Computed values

DFT-HSE06 gives NbAl6 (C2/m, monoclinic) a cell volume per atom of 17 A^3/atom. PET-OMat-S (machine-learned potential) gives ErOs2 (Fd-3m, cubic) a Hill shear modulus of 27.24 GPa, a VRH-averaged elastic modulus E of 78.38 GPa, an elastic tensor component C11 of 227.9 GPa, an elastic tensor component C12 of 204.7 GPa, an elastic tensor component C44 of 47.66 GPa and an isotropic Poisson ratio (VRH) of 0.439. CHGNet 0.3.0 (machine-learned potential) predicts that CuMoFe2Pt4 (P4/mmm) (-0.75% biaxial strain in the (001) plane) has a strain energy E_s of 0.351 meV atom⁻¹ and a ⟨σ_∥⟩ (tension positive) of -0.568 GPa. DFT-r2SCAN gives SnGe11 (C222, orthorhombic) (-1.5% isotropic strain within the (010) plane) a cell volume per atom of 23 A^3/atom. optB86b-vdW predicts that Ti3Se2Te4 (P-6m2, hexagonal) (remark: doubtful: it includes the strain energy of another functional's geometry) has an E_f of -0.7 eV/atom. DFT-r2SCAN gives Hf2GaN (R-3m, rhombohedral) a cell volume per atom of 15 A^3/atom. PBEsol+DMFT gives Sc2Co3Ir3B4 (P6/mmm) (+3.38% shear strain between [1-100] and [0001]) a calculated VBM–CBM gap of 0.0 eV. MACE-MPA-0 (machine-learned potential) gives CaMg (Pnma) an E_f of 0.0 eV/atom. DFT-PBEsol gives Fe2Rh3Pt2Ni (Amm2, orthorhombic) an E_f of 0.0 eV/atom. DFT-HSE06 gives Cu2CdGeSe2Te2 (Fmm2, orthorhombic) (-2.4% [100] uniaxial strain) (remark: doubtful) a calculated lowest direct bandgap of 0.577 eV. HSE06+D3(BJ) gives C14H22Cl2Cu2N4O2 (P-1) (at 6 GPa) (remark: doubtful: the cell isn't fully relaxed) a calculated VBM–CBM gap of 1.5 eV. HISS+SOC gives AgTeS2 (Pmn2_1, orthorhombic) (+2% isotropic strain within the (010) plane) a calculated VBM–CBM gap of 0.0 eV. r2SCAN+D3(BJ)-ATM predicts that Ba2Cu2Cd2Te5 (C2/m, monoclinic) has a cell volume per atom of 31 A^3/atom. PET-OMat-S (machine-learned potential) predicts that PdNiIn4 (P4/mmm, tetragonal) has an E_f of -0.3 eV/atom. DFT-r2SCAN predicts that BeMgGe2P4 (I-4, tetragonal) has an E_f of -0.3 eV/atom. SCAN gives C40 vanadium disilicide (+1% isotropic strain within the (11-20) plane) a DOS within ~0.2 eV of E_F of 0.563 states/eV per atom. MGGAC gives Au2AlInS4 (P2221) a hole effective mass m_h* harmonically averaged over directions of 1.120 m₀. DFT-r2SCAN predicts that gallium tantalate (GaTaO4) (Pnc2, orthorhombic) has a ΔE relative to the P2/c configuration of 26.63 meV atom⁻¹. rVV10 gives W4S2Te3Se3 (Pm, monoclinic) a calculated VBM–CBM gap of 0.7 eV. DFT-r2SCAN predicts that Sc2GeO5 (C2/c, monoclinic) (+1% [010] uniaxial strain) has a CBM effective mass of 0.93 m₀. TM predicts that FeIrAs (P-62m, hexagonal) has a magnetic moment of 0.7 μB per atom. PET-OMAD-S (machine-learned potential) gives B20 chromium monosilicide (under biaxial strain of +3% in the (111) plane, other dimensions fixed) a strain energy E_s of 29.63 meV atom⁻¹ and a ⟨σ_∥⟩ (tension positive) of 12.59 GPa. BEEF-vdW predicts that Co7Sn (Fm-3m, cubic) has an E_f of 0.1 eV/atom. rev-vdW-DF2 gives NbSn2S3Te2Se (Cm, monoclinic) a mass per unit volume of 5.360 g cm⁻³, an average nearest-neighbor distance ⟨d_NN⟩ of 2.625 Å, a unit-cell edge length a of 14.09 Å, a cell parameter along the b axis of 3.690 Å, a lattice parameter c of 9.324 Å and a conventional unit-cell parameter β of 103.6 degrees.